Within transition-state theory on rev-vdW-DF2//r²SCAN+rVV10, the reaction Ru(acac)2(CO)2 → C12H13O6Ru* + H* (by C-H scission, with the H going to the surface's N; Ru(acac)2(CO)2 = bis(acetylacetonato)dicarbonylruthenium) on bare TiN(100) surface (supercell area 1.78 nm², p_gas = 10 Pa) (remark: this method missed its lab check on sticking probabilities; the adsorbed molecule has a nearly broken bond; the product can fall back, so it assumes a further step that takes 1 s) is found to have a common logarithm of the net per-site reaction rate in s⁻¹ at 150 °C, competition from other reactions ignored of -11.7, a common logarithm of the net per-site reaction rate in s⁻¹ at 250 °C, competition from other reactions ignored of -10.0, a common logarithm of the net per-site reaction rate in s⁻¹ at 350 °C, competition from other reactions ignored of -8.8 and a common logarithm of the net per-site reaction rate in s⁻¹ at 450 °C, competition from other reactions ignored of -8.0.
Within transition-state theory on rev-vdW-DF2//r²SCAN+rVV10, the reaction O-H* + Hf(NMe2)4 → O-Hf(NMe2)3* + HNMe2 (Hf(NMe2)4 = tetrakis(dimethylamido)hafnium) at a full inhibitor layer of isopropanol (bound by iPrOH + OH* → C3H7O* + H2O; 5.0 per nm²) on amorphous HfO2 with 6.7 OH per nm² (1.19 nm² cell, gas at 10 Pa) (remark: not checked against measurements; from a constrained structure, not a true saddle; one patch of a glass that a learned potential made; the final products' energy is unknown; with estimated vibrations) is found to have a common logarithm of the net per-site reaction rate in s⁻¹ at 150 °C, competition from other reactions ignored of -50.8, a common logarithm of the net per-site reaction rate in s⁻¹ at 250 °C, competition from other reactions ignored of -42.1 and a common logarithm of the net per-site reaction rate in s⁻¹ at 350 °C, competition from other reactions ignored of -36.2.
Within rev-vdW-DF2//r²SCAN+rVV10, the reaction Ru(EtCp)2 → C14H17Ru* + H* (by C-H scission; Ru(EtCp)2 = bis(ethylcyclopentadienyl)ruthenium) at a full inhibitor layer of butyl(dimethylamino)dimethylsilane (bound by SiMe2(nBu)(NMe2) → SiC8H20N* + ½ H2; 1.3 per nm²) on clean Cu(111) surface (supercell area of 1.48 nm²) (remark: not checked against measurements) is found to have a ΔE, separated reactants → adsorbed products of 0.05 eV.
Within transition-state theory on r²SCAN+rVV10, Mo(CO)6 adsorbed on a full inhibitor layer of trimethoxy(phenyl)silane (bound by SiPh(OMe)3 → SiC9H13O3* + ½ H2; 1.3 per nm²), less one molecule per cell, on clean W(110) surface (supercell area of 1.48 nm²) (remark: not checked against measurements; the adsorbed molecule has taken so much charge that it has all but reacted; with estimated vibrations) is found to have an Arrhenius activation energy for molecular desorption (250 °C) of 5.25 eV, a log10 of the desorption prefactor of the molecularly adsorbed species in s⁻¹ at 250 °C of 19.5, a log10 of the molecular desorption rate constant in s⁻¹ at 150 °C of -43.1, a log10 of the molecular desorption rate constant in s⁻¹ at 250 °C of -31.1 and a log10 of the molecular desorption rate constant in s⁻¹ at 350 °C of -23.0.